Computed values

TiMo [Cmmm] was studied in DFT (r2SCAN), where its C_abs/V of a small sphere in water (400–700 nm) equals 13 μm²/μm³ and its C_abs/V of a small sphere in water (700–1350 nm) equals 3.9 μm²/μm³. NbW₃S₈ [Pmm2] was studied in r2SCAN+rVV10, where its C_abs/V of a small sphere in water (400–700 nm) equals 3.1 μm²/μm³ and its C_abs/V of a small sphere in water (700–1350 nm) equals 0.93 μm²/μm³. VW₂Si₆ [C222] was studied in DFT (r2SCAN), where its C_abs/V of a small sphere in water (400–700 nm) equals 7.4 μm²/μm³ and its C_abs/V of a small sphere in water (700–1350 nm) equals 1.6 μm²/μm³. Hf3Mn2Rh [P4/mmm] was studied in DFT (r2SCAN), where its C_abs/V of a small sphere in water (400–700 nm) equals 11 μm²/μm³ and its C_abs/V of a small sphere in water (700–1350 nm) equals 4.8 μm²/μm³. Within DFT (r2SCAN), TiRuPtGa [I4̄m2] is found to have a C_abs/V of a small sphere in water (400–700 nm) of 7.7 μm²/μm³ and a C_abs/V of a small sphere in water (700–1350 nm) of 4.1 μm²/μm³. Hf₅In₂Al [I4/mmm] was studied in DFT (r2SCAN), where its C_abs/V of a small sphere in water (400–700 nm) equals 14 μm²/μm³ and its C_abs/V of a small sphere in water (700–1350 nm) equals 5.6 μm²/μm³. Within DFT (r2SCAN), UNi5 [F-43m] is found to have a C_abs/V of a small sphere in water (400–700 nm) of 12 μm²/μm³ and a C_abs/V of a small sphere in water (700–1350 nm) of 3.2 μm²/μm³. Heusler Pd₂MnAl was studied in DFT (r2SCAN), where its C_abs/V of a small sphere in water (400–700 nm) equals 31 μm²/μm³ and its C_abs/V of a small sphere in water (700–1350 nm) equals 5.1 μm²/μm³. Within DFT (r2SCAN), CaAu₂In₅ [Immm] is found to have a C_abs/V of a small sphere in water (400–700 nm) of 11 μm²/μm³ and a C_abs/V of a small sphere in water (700–1350 nm) of 3.0 μm²/μm³. Within r2SCAN+rVV10, La₆SbAs₃S₂ [C2/m] is found to have a C_abs/V of a small sphere in water (400–700 nm) of 10 μm²/μm³ and a C_abs/V of a small sphere in water (700–1350 nm) of 13 μm²/μm³. Zr2WNi [P4/mmm] was studied in DFT (r2SCAN), where its C_abs/V of a small sphere in water (400–700 nm) equals 14 μm²/μm³ and its C_abs/V of a small sphere in water (700–1350 nm) equals 4.5 μm²/μm³. Within DFT (r2SCAN), AgAu₆Sn [P6̄m2] is found to have a C_abs/V of a small sphere in water (400–700 nm) of 23 μm²/μm³ and a C_abs/V of a small sphere in water (700–1350 nm) of 2.5 μm²/μm³. Within DFT (r2SCAN), Nb3VRu2 [Cmmm] is found to have a C_abs/V of a small sphere in water (400–700 nm) of 8.9 μm²/μm³ and a C_abs/V of a small sphere in water (700–1350 nm) of 2.9 μm²/μm³. Within DFT (r2SCAN), YMgNi₂ [Amm2] is found to have a C_abs/V of a small sphere in water (400–700 nm) of 17 μm²/μm³ and a C_abs/V of a small sphere in water (700–1350 nm) of 5.1 μm²/μm³. Ni₃As [I4̄] was studied in DFT (r2SCAN), where its C_abs/V of a small sphere in water (400–700 nm) equals 18 μm²/μm³ and its C_abs/V of a small sphere in water (700–1350 nm) equals 5.1 μm²/μm³. Ba₃P₃I₂ [Pnma] was studied in r2SCAN+rVV10, where its C_abs/V of a small sphere in water (400–700 nm) equals 3.7 μm²/μm³ and its C_abs/V of a small sphere in water (700–1350 nm) equals 2.9 μm²/μm³. Within DFT (r2SCAN), La₂Au₅Al₅ [Pmmm] is found to have a C_abs/V of a small sphere in water (400–700 nm) of 18 μm²/μm³ and a C_abs/V of a small sphere in water (700–1350 nm) of 5.2 μm²/μm³. La2Pd4Ge3Bi [P-4m2] was studied in DFT (r2SCAN), where its C_abs/V of a small sphere in water (400–700 nm) equals 23 μm²/μm³ and its C_abs/V of a small sphere in water (700–1350 nm) equals 6.7 μm²/μm³. Th7Ru3 [P63mc] was studied in DFT (r2SCAN), where its C_abs/V of a small sphere in water (400–700 nm) equals 13 μm²/μm³ and its C_abs/V of a small sphere in water (700–1350 nm) equals 2.9 μm²/μm³. Within DFT (r2SCAN), Ru₂GeP [P2₁/c] is found to have a C_abs/V of a small sphere in water (400–700 nm) of 8.5 μm²/μm³ and a C_abs/V of a small sphere in water (700–1350 nm) of 4.1 μm²/μm³. Within DFT (r2SCAN), W₂NiRh [Pmm2] is found to have a C_abs/V of a small sphere in water (400–700 nm) of 9.1 μm²/μm³ and a C_abs/V of a small sphere in water (700–1350 nm) of 4.0 μm²/μm³. SrNiGa [P4/nmm] was studied in DFT (r2SCAN), where its C_abs/V of a small sphere in water (400–700 nm) equals 30 μm²/μm³ and its C_abs/V of a small sphere in water (700–1350 nm) equals 7.9 μm²/μm³. Within DFT (r2SCAN), Cu₃Al [P6₃/mmc] is found to have a C_abs/V of a small sphere in water (400–700 nm) of 28 μm²/μm³ and a C_abs/V of a small sphere in water (700–1350 nm) of 1.3 μm²/μm³. Within DFT (r2SCAN), Sc₂Zn₂Ga [P4/mbm] is found to have a C_abs/V of a small sphere in water (400–700 nm) of 18 μm²/μm³ and a C_abs/V of a small sphere in water (700–1350 nm) of 5.4 μm²/μm³.